Simulation summary

KAgO2 (space group C2/c); HSE06; min. NN distance for Ag 1.988 angstrom
alpha-AgSbS₂ (space group C2/c, #15), initial structure: C2; r2SCAN; min. NN distance for Ag 2.389 angstrom
Ag₄SeF₂ (space group P2₁/m, #11); r2SCAN; min. NN distance for Ag 2.136 angstrom